Calculated properties

tetragonal tungsten vanadium oxide (WV2O6) (P4_2/mnm), chlorine substitutional on oxygen (Cl(O)) (site 1 of 2), 1 in 24 by DFT-r2SCAN → DOS near EF (about ±0.4 eV) 0.281 states/eV per atom, DOS spin polarization near EF 96.02 %, cell spin magnetic moment 17 μ_B, max. atomic spin moment ms 1.682 μ_B